Calculated properties

formula  symmetry  case  functional  remark  result
Hf2Pt2InSb  I-42d, no. 122  (110) surface plane, 4.5-Å-thick slab  DFT-HSE06  -  ionization energy 4.12 eV
Ag2SiAs2  I-42d  -  DFT-HSE06  -  electron effective mass 0.21 electron masses
Ta2Mo2C3  C2/m, no. 12  (010) surface plane, 7.7-Å-thick slab  AM05  doubtful: it includes the strain energy of another functional's geometry  surface energy 3.56 J/m²
RhAu3Cu4  C2/m, no. 12  (100) surface plane, 10.0-Å-thick slab  N12  -  work function 4.55 eV
Hf5Ge3  P6_3/mcm, no. 193  Ta_Hf defect (15-fold site), 1-in-20 replacement  DFT-HSE06  -  density of states within about 0.4 eV of the Fermi level 0.404 states/eV per atom
Fe5Sb3As  Imm2, no. 44  -  DFT-PBEsol  -  volume 15.2 Å³ per atom
PdWP2  P6_3/mmc, no. 194  (11-20) surface plane, 8.5-Å-thick slab  r²SCAN+SOC  -  density of states within about 0.2 eV of the Fermi level 0.452 states/eV per atom
Ag2Te3  Immm, no. 71  -  r²SCAN+D3(BJ)  -  volume 28.2 Å³ per atom
HfTaNb2C4  R3m, no. 160  (11-20) surface plane, 7.9-Å-thick slab  TM  -  work function 3.71 eV
Ni3Sn-type La3Al  P6_3/mmc, no. 194  (0001) surface plane, 8.1-Å-thick slab  DFT (LDA)  doubtful: it includes the strain energy of another functional's geometry  surface energy 0.99 J/m²
Rb2MoOBr5  I4mm, no. 107  Ta_Mo defect, 1-in-4 replacement  WC  -  net spin moment of the cell 3 μB; largest spin moment on one atom 0.828 μB
Mg2Zn2Se3Te  Cm  (010) surface, 4.2 Å film  DFT-r2SCAN  -  electron affinity 2.97 eV
BaPt  P6_3/mmc, no. 194  (11-20) surface plane, 5.0-Å-thick slab  DFT-r2SCAN  -  surface energy 0.55 J/m²
La5Ir2Zn5  C2/m, no. 12  (100) surface plane, 5.7-Å-thick slab  BLYP  -  calculated band gap 0.00 eV
Au4In  C2/m, no. 12  Kr_i^0 defect, supercell size: 30 atoms  DFT-PBEsol  -  density of states within about 0.4 eV of the Fermi level 0.262 states/eV per atom
Ta2RuSi2  C2/m  (001) surface, 7.9 Å film  DFT-r2SCAN  -  density of states within about 0.2 eV of the Fermi level 0.821 states/eV per atom